- BiYO3 in P3m1, (11-20) surface, 5.6 Å film: HSE06@PBE CBM depth below vacuum 1.62 eV
- (10-10)-oriented WZ indium(III) arsenide surface, d_slab = 3.7 Å: PBEsol+D3 CBM depth below vacuum 3.46 eV; vs measured: InAs (zincblende, F-43m): electron affinity = 4.9 eV (298 K)
- (10-10)-oriented 6H-zinc(II) sulfide surface, d_slab = 7.8 Å: HSE06@PBE CBM depth below vacuum 3.89 eV; vs measured: ZnS (cubic, F-43m): electron affinity = 3.9 eV (298 K)
- (10-10)-oriented Al3AsIn3P3Sb2 surface in P31m, d_slab = 6.3 Å: GGA-PBE CBM depth below vacuum 4.53 eV
- Sn2SSe in Amm2, sheet, 4 layers: rev-vdW-DF2 (remark: doubtful) CBM depth below vacuum 4.04 eV
- CFO3RbSr, (11-20)-oriented film, thickness of about 8 Å, with substitution of the outermost O by Se: GGA-PBEsol CBM depth below vacuum 2.25 eV
- NiAs-type MgTe in P63/mmc, (10-10) surface, 18.1 Å film: HSE06 hybrid DFT CBM depth below vacuum 4.29 eV
- (11-20)-oriented LiNbO3-type zinc metagermanate surface in R3c, d_slab = 7.6 Å: GGA-PBE CBM depth below vacuum 5.63 eV